| formula | symmetry | case | theory | remark | result |
|---|---|---|---|---|---|
| zinc blende SiC | - | nickel substituting for silicon (Ni(Si)), 3C polytype, charge 0, spin 1, about Cs symmetry, nucleus: Si with 4 C at 1.88 to 1.90 Å, 3.1 Å from the atom with the most spin, mean of 2 alike | DD-PBE0 on HSE06 geometries | - | net spin on the atom (in its Voronoi cell) 0.009 electrons |
| baddeleyite (ZrO2) | - | complex of titanium substituting for zirconium and an interstitial fluorine atom (Ti(Zr)–F(i)), charge -2, spin 1/2, about C1 symmetry, nucleus: Ti with 7 O at 1.97 to 2.44 Å, part of the defect and with the most spin | DD-PBE0 on HSE06 geometries | transition-metal guests' couplings missed their lab check; the orbital term is left out, and may be large | axial ⁴⁷Ti hyperfine coupling b (A∥ = a + 2b) 15.8 MHz |
| a single Ni adatom on bare MgO(100) | - | - | r2SCAN+rVV10 | this method missed its lab check on metal adatoms | adsorption energy from the free atom (negative if bound) -1.532 eV |
| hexagonal La2O3 | - | nickel substituting for lanthanum (Ni(La)), total magnetic moment 2 μB for q = -1 and 1 μB for q = -2, metastable configuration at q = -1 | HISS | it has rearranged away from the named sites; the host also self-traps holes; such barriers missed their lab check, and real ones can be far lower | classical capture barrier from the configuration-coordinate curves (hole capture at charge -2) 1.47 eV; Marcus capture barrier (hole capture at charge -2) 1.29 eV |
| wurtzite GaN | P6_3mc | complex of cadmium substituting for gallium and cadmium substituting for gallium (Cd(Ga)–Cd(Ga)), spin-polarized, total moment 3 μB at charge state +1 and 2 μB at charge state 0 | r2SCAN | the spin is unsure; one charge would lose its carrier to a band; such barriers missed their lab check, and real ones can be far lower | classical capture barrier from the configuration-coordinate curves (hole capture at charge 0) 0.17 eV; Marcus capture barrier (hole capture at charge 0) 0.17 eV |
| interstitial H in amorphous In-Si-Zn-O with an In:Si:Zn atomic ratio of 3:1:2 | - | site average | DD-PBE0 | a learned potential made the glass; not checked against measurements | transition level below conduction band (+1/-1, counting only the hydride at -1) -0.38 eV |
| the reaction Ru(EtCp)(dmpd)(g) + 29/2 O2(g) → Ru(s) + 14 CO2(g) + 9 H2(g) + H2O(g) | - | dmpd: 2,4-dimethylpentadienyl | optB88-vdW//rev-vdW-DF2 | this method missed its lab check, putting depositions too far uphill | electronic reaction energy -57.04 eV; reaction free energy with each gas at 1 bar (200 °C) -62.94 eV; reaction free energy with each gas at 1 bar (300 °C) -63.91 eV; reaction free energy with each gas at 1 bar (400 °C) -64.90 eV |
| the reaction dmap* → CH3N(CH3)CH2C(CH3)O* + H* on Al/Cu-terminated θ-CuAl2(101) | - | dmap: 1-dimethylamino-2-propoxide | r2SCAN+rVV10//rev-vdW-DF2 | not checked against measurements | reaction energy (each species adsorbed separately) 0.46 eV |